{"compound": "Cd2CsKLi2O4", "space_group": "Cm", "method": "SevenNet-l3i5 (machine-learned potential)", "Hill-averaged shear modulus GH [GPa]": 15.23, "Young's modulus E in the Hill approximation [GPa]": 40.74, "max. Γ phonon freq. (computed cell) [cm-1]": 476.5, "formation energy referenced to the C2/m phases of CsLiCdO2 and KLiCdO2 [meV atom⁻¹]": 9.357, "Poisson's ratio (Voigt–Reuss–Hill average)": 0.337, "isotropic aggregate VP [km/s]": 3.696}
{"compound": "C2Hf4InZn (11-20)", "space_group": "P-6m2", "system": "6.5 Å film", "method": "GGA-PBEsol", "surface energy σ [J m⁻²]": 2.22}
{"compound": "Ti3MoIr", "space_group": "Cmcm", "system": "(001) surface, 6.6 Å film", "method": "GGA-PBEsol", "computed band gap [eV]": 0.00}
{"compound": "Al5Mo2Ni", "space_group": "P4/mmm", "system": "neutral Ni-on-Al antisite (next to 8 Al and 4 Mo), 32-atom cell", "method": "HSE06 hybrid DFT", "average DOS within approximately ±0.4 eV of the Fermi level [states/eV per atom]": 0.452}